Within r²SCAN, KHS in #11 is found to have a magnetization M of 0.00 Bohr magnetons per atom.
Tl2SiAs2 in #15 was studied in r2SCAN+rVV10, where its magnetization M equals 0.00 Bohr magnetons per atom.
Within r2SCAN+U+rVV10, TiV2Cl6 in #34 (remark: the magnetic order is undecided) is found to have a magnetization M of 0.44 Bohr magnetons per atom.
P2TeO7 in #1 was studied in r²SCAN, where its magnetization M equals 0.00 Bohr magnetons per atom.
Within r2SCAN+rVV10, NiMnO3 in #19 is found to have a magnetization M of 0.00 Bohr magnetons per atom. Measurements on NiMnO3 (R-3) find a saturation moment per atom of 0.152 μB (0 K).
Within r2SCAN+U, V5F12 in P2 (remark: the magnetic order is undecided) is found to have a magnetization M of 0.00 Bohr magnetons per atom.
TiTc2O6 in #162 was studied in r²SCAN, where its magnetization M equals 0.00 Bohr magnetons per atom.
Li4BiCuS4 in #164 was studied in r2SCAN+D4, where its magnetization M equals 0.00 Bohr magnetons per atom.
TmPtAl in #189 was studied in PBE (remark: 4f moments left out), where its magnetization M equals 0.00 Bohr magnetons per atom.
PbHg2F4 in #129 was studied in r²SCAN, where its magnetization M equals 0.00 Bohr magnetons per atom.
Within PBE, BaCrHO2 in #63 is found to have a magnetization M of 0.00 Bohr magnetons per atom.
Gd5Cr3O12 in #2 was studied in r2SCAN+U, where its magnetization M equals 0.20 Bohr magnetons per atom.
Ca2YMoO6 in P21/c was studied in r2SCAN+U (remark: the magnetic order is undecided), where its magnetization M equals 0.10 Bohr magnetons per atom.
Within r²SCAN, InGaTe2 in R3m is found to have a magnetization M of 0.00 Bohr magnetons per atom.
Within r²SCAN, ThP in Fm-3m is found to have a magnetization M of 0.00 Bohr magnetons per atom.
Within r²SCAN, Pd2Be6B in #225 is found to have a magnetization M of 0.00 Bohr magnetons per atom.